First-principles data

Al2Si2Sr [P-3m1, trigonal] / DFT-r2SCAN / magnetic moment: 0.00 μ_B/atom
AlEr2S [Cmcm, orthorhombic] / DFT-HSE06 (remark: 4f moments left out) / magnetic moment: 0.00 μ_B/atom
LaOS [Cmce, orthorhombic] / DFT-r2SCAN / magnetic moment: 0.00 μ_B/atom
Sr2Fe2O5 [Ima2] / r2SCAN+U / magnetic moment: 0.00 μ_B/atom
AsCo2Ge [P2_1/c, monoclinic] / DFT-r2SCAN / magnetic moment: 0.00 μ_B/atom
Bi5Na4Sn2 [P2/m, monoclinic] / r2SCAN+rVV10 / magnetic moment: 0.00 μ_B/atom
Ag2BeSnTe4 [I-42m] / DFT-r2SCAN / magnetic moment: 0.00 μ_B/atom
CuNaO [I4/mmm, tetragonal] / r2SCAN+U+rVV10 / magnetic moment: 0.00 μ_B/atom
Ag2GeHgS2Se2 [C2, monoclinic] / DFT-r2SCAN / magnetic moment: 0.00 μ_B/atom
S3Y4Zn [R-3m, rhombohedral] / DFT-r2SCAN / magnetic moment: 0.00 μ_B/atom
C2GaV5 [Immm, orthorhombic] / r2SCAN+rVV10 / magnetic moment: 0.00 μ_B/atom
Be2CuGaTe4 [I-4, tetragonal] / DFT-HSE06 / magnetic moment: 0.00 μ_B/atom
Ba2Ni(OH)6 [P21/c] / r2SCAN+U / magnetic moment: 0.00 μ_B/atom
LiNSr [P4_2/mmc, tetragonal] / r2SCAN+rVV10 / magnetic moment: 0.00 μ_B/atom
Zn2BeO3 [Cmc21] / r2SCAN+rVV10 / magnetic moment: 0.00 μ_B/atom
ordered TiGa0.5Al0.5 [P4/mmm, tetragonal] / DFT-r2SCAN / magnetic moment: 0.00 μ_B/atom
Ca2LaN2 [R-3m, rhombohedral] / DFT-PBEsol / magnetic moment: 0.00 μ_B/atom
AsCuGeSe [R3m, rhombohedral] / DFT-HSE06 / magnetic moment: 0.00 μ_B/atom
Ca3O7Ru2 [Cmc2_1, orthorhombic] / DFT-r2SCAN (remark: the magnetic order is undecided) / magnetic moment: 0.33 μ_B/atom
Dy5Mg2 [I4/mmm, tetragonal] / DFT-r2SCAN (remark: 4f moments left out; the magnetic order is undecided) / magnetic moment: 0.00 μ_B/atom
Bi5Nb3O15 [Pnc2, orthorhombic] / HSE06+D3 / magnetic moment: 0.00 μ_B/atom
PbSi3Te4 [R3m, rhombohedral] / r2SCAN+rVV10 / magnetic moment: 0.00 μ_B/atom
BiO3Sr [R3, rhombohedral] / DFT-r2SCAN / magnetic moment: 0.00 μ_B/atom
CNI [R3m] / HSE06+D3 / magnetic moment: 0.00 μ_B/atom
NdZnSbO [P4/nmm] / DFT-HSE06 (remark: 4f moments left out) / magnetic moment: 0.00 μ_B/atom
Al3S4 [Fd-3m, cubic] / DFT-r2SCAN / magnetic moment: 0.00 μ_B/atom
HISeSr [P6_3mc, hexagonal] / r2SCAN+rVV10 / magnetic moment: 0.00 μ_B/atom
ordered Cd0.2Zn0.8Se [I-4m2, tetragonal] / HSEsol / magnetic moment: 0.00 μ_B/atom
Sr4Pt [Cmce] / r2SCAN+rVV10 / magnetic moment: 0.00 μ_B/atom
Li2O4Se [P2_1/c, monoclinic] / r2SCAN+rVV10 / magnetic moment: 0.00 μ_B/atom
NiO4S [Cmcm, orthorhombic] / r2SCAN+U+rVV10 / magnetic moment: 0.00 μ_B/atom
MgZnTeSe [R3m] / HSE06+D3 / magnetic moment: 0.00 μ_B/atom